HZO (HfZrO4) (Pc, #7), nearest-neighbor Sr_{Hf}–V_{O} pair, ordered alloy, ground-state structure in each charge state; HSE06 (remark: not checked against measurements); transition level above valence band (0/-1) 4.23 eV; pressure coefficient of the transition level's height above the valence band (0/-1) 2 meV/GPa; pressure coefficient of the transition level's depth below the conduction band (0/-1) 9 meV/GPa
amorphous phase of In-Ga-Zn-O with 3:2:1 cation stoichiometry, Ga atom (bonded to 4 O; 2.79 Å from the defect) at interstitial H (charge +1; as a hydroxyl; nearest metals In at 2.6 Å, In at 2.7 Å, In at 2.7 Å, Ga at 2.8 Å and In at 3.0 Å); LAK on r2SCAN geometries (remark: such values missed their lab check; a learned potential made the glass); quadrupole coupling C_Q of ⁷¹Ga 22.9 MHz
Mo–O bond cleavage in MoO2(OH)-OMoO2OH (a cluster model of MoO3) by H3PO4 in aqueous solution, explicit solvation by 4 further H2O, 1 mol dm⁻³ etchant, mechanism in which the metal first coordinates the new ligand; ωB97M-V/C-PCM//B3LYP-D4 (remark: this method missed its lab check; the metal has fewer neighbors than in many solids, so may react far more easily than its film; the metal may hold too few waters; ωB97M-V's barriers on metals are below measured ones; forms with a further bridge, which can be much lower, were left out); Gibbs energy barrier at 25 °C (largest rise from the reactants or any minimum reached first) 58.2 kJ/mol; log10 of the Eyring rate per bond in s⁻¹ (25 °C, 1 mol/L of etchant) 2.6
hafnon (hafnium silicate), point defect Fe_{Hf}, charge +1, spin 7/2, about C1 symmetry, nucleus: Fe with 6 O at 1.98 to 2.18 Å, part of the defect and with the most spin; PBEsol on HSE06 geometries (remark: not a gapped ground state in this method); net spin on the atom (in its Voronoi cell) 4.104 electrons
aluminum antimonide (AlSb), point defect Zn_{i}, neutral defects at 1e20 cm⁻³; PBEsol (partly with r2SCAN force constants) + T-matrix and Boltzmann transport (remark: the same calculation in r2SCAN missed its lab check); lattice thermal conductivity at 300 K (free paths limited by boundaries to 20 nm) 3.85 W/(m K); lattice thermal conductivity at 300 K (free paths limited by boundaries to 100 nm) 7.48 W/(m K); lattice thermal conductivity at 300 K (free paths limited by boundaries to 1000 nm) 13.1 W/(m K)
Ti(NMe2)4 adsorbed on Si0.5Ge0.5(100), with OH on each dimer's Si and H on its Ge, on alternate sides of the row, coverage 0.82 per nm², intact; r2SCAN+rVV10 (remark: one random arrangement of the alloy); shortest hydrogen bond (O-H···N, from the surface's H to the acceptor) 1.80 Å; largest change in Ti-N bond length on adsorption 0.051 Å; largest change in C-N bond length on adsorption 0.015 Å
V_N near the interfaces of SiO2 on polar-terminated Al0.25Ga0.75N, depth 5.8 Å in Al0.25Ga0.75N, interface 2 = N-polar (000-1) Al0.25Ga0.75N meeting SiO2, 2 Al + 2 Ga nearest neighbours; r2SCAN (remark: one site in one model; includes a wider rearrangement of the stack; the same calculation in HSE06 missed its lab check); effective correlation energy U (charge +1) 2.48 eV; effective correlation energy U (charge 0) 0.27 eV
diamond cubic Si (Fd-3m), Pt on Si's site next to interstitial Na, charge -1, atom: Si with 3 Si at 2.28 to 2.48 Å, 1 Pt at 2.36 Å and 1 Na at 2.54 Å, 2.4 Å from the defect; r2SCAN ΔSCF (remark: such values missed their lab check; the ground state's spin is unsure; one k-point can split like atoms by about 0.3 eV; the frozen core may make Si's shifts 10 to 20% too large); core-level Si 2p binding-energy shift (relative to the perfect crystal) -0.55 eV; initial-state part of the Si 2p shift (relative to the perfect crystal) -0.41 eV; final-state (screening) part of the Si 2p shift (relative to the perfect crystal) -0.14 eV
gas-phase ion-pair formation e⁻ + S(NEtMe)2 → S(NEtMe)⁻ + NEtMe⁺ (rearranged) + e⁻; CCSD(T)//ωB97X-D3(BJ) (remark: not checked against measurements); thermochemical threshold energy at 0 K 6.01 eV
amorphous In-Ga mixed oxide with a molar In-to-Ga ratio of 1:5, Ga atom (neighbours O at 1.89, 1.93, 1.93 and 2.14 Å; H at 1.65 Å; nearest metal Ga at 2.89 Å; 1.65 Å from the defect) at an O vacancy holding one H (charge +1; as H on metal; the missing O was bonded to 1 In and 2 Ga; nearest metals Ga at 2.0 Å, In at 2.1 Å, Ga at 3.0 Å, Ga at 3.1 Å and Ga at 3.6 Å); HSE06 ΔSCF on r2SCAN geometries (remark: not checked against measurements; a learned potential made the glass; without the cell's charged background, about 0.2 eV higher per unit of positive charge); core-level Ga 2p binding-energy shift (relative to its element's mean in the defect-free film) 0.82 eV
the aqueous cleavage of the Ge-O bond of Ge(OH)-OGeOH (a cluster model of GeO) by acid hydrolysis with H3O⁺, 3 further explicit waters, etchant at 1 mol/L, associative path; PBE0-D3(BJ)/SMD//B3LYP-D4 (remark: this method missed its lab check); Gibbs energy barrier at 25 °C (largest rise from the reactants or any minimum reached first) 37.0 kJ/mol; log10 of the Eyring rate per bond in s⁻¹ (25 °C, 1 mol/L of etchant) 6.3
osmium monosilicide (OsSi) (Pm-3m, #221), substrate-free layer, 1.25 nm thick, parallel to the (110) plane, thickness of 6 atomic planes; PBEsol on rescaled r2SCAN geometries; density of states at the Fermi level 0.391 states/(eV atom)
Nb4N3 (I4/mmm, #139), point defect Pd_{N}, most stable of the symmetry-inequivalent sites, chemical-potential limits from the pure elements or the onset of spontaneous vacancies, other compounds neglected; RPBE on r2SCAN geometries (remark: not checked against measurements); solution energy (Nb-rich, Pd from bulk Pd) 4.16 eV; solution energy (N-rich, Pd from bulk Pd) 5.99 eV
bare Mo(110), Cl atom (bonded to 3 Mo of the surface; one of 3 alike) of reacted NbCl5 (split into Cl2Nb (on Mo) and 3 × Cl (on Mo)), coverage 0.89 per nm²; PBEsol ΔSCF on r2SCAN+rVV10 geometries (remark: its lab check passed, but had no case like this; other products may be lower); core-level Cl 2p3/2 binding energy (from the Fermi level, calibrated to one measured line) 199.46 eV
cadmium telluride (CdTe), point defect Re_{Cd}, net magnetization 0 μB (q = +1), 1 μB (q = 0), metastable geometry for q = 0; HISS (remark: a lower electronic state was found; such values missed their lab check); vertical emission energy if radiative (electron capture at charge +1) 0.20 eV; vertical photoionization energy (electron release from charge 0) 0.74 eV; vertical emission energy if radiative (hole capture at charge 0) 1.11 eV; vertical photoionization energy (hole release from charge +1) 1.65 eV
amorphous phase of In-Ga-Zn-O with 1:4:1 cation stoichiometry, O atom (bonded to 1 In and 2 Ga; 3.40 Å from the defect) at an O vacancy (charge 0; the missing O was bonded to 1 In and 2 Ga; nearest metals In at 1.2 Å, Ga at 1.6 Å, Ga at 3.2 Å, Ga at 3.3 Å and Ga at 3.4 Å); r2SCAN (remark: such values missed their lab check; a learned potential made the glass; includes a lasting rearrangement of the glass; the sign means little, as η is near 1); quadrupole coupling C_Q of ¹⁷O -4.02 MHz; field-gradient asymmetry η 0.99